{"formula": "spinel Ni2GeO4", "case": "biaxially strained by -1% in the (001) plane", "xc": "DFT-HSE06", "V/N [Å3/atom]": 10}